According to r2SCAN + spin-orbit coupling, monoclinic Pd₆Ni₂Cr (C2/m) has a magnetic anisotropy constant K of 0.37 MJ/m³ and a magnetocrystalline anisotropy energy of 0.098 meV per magnetic atom.
At the r2SCAN+rVV10 level, 1L-PtSeTe/1L-SnS shows an interface dipole potential step of 0.071 eV.
According to r2SCAN, monoclinic Pt₂Pd₆Mn (C2/m) has a principal EFG component Vzz at the Pt site of 0.82 ×10²¹ V/m² and a ηQ(Pt) of 0.15.
At the r2SCAN+rVV10 with HSE06 band edges level, an indium interstitial (Inᵢ) in cubic GaIn₇P₈ (F4̄3m) (remark: further charges may be stable) shows an unpaired electron number in the q = +3 state of 0.00, an unpaired electron number in the q = +2 state of 1 and an unpaired electron number in the q = +1 state of 0.00.